With r2SCAN, we obtain for a (001) slab of zabuyelite (lithium carbonate) (5.6 Å film) an electron affinity of 0.62 eV.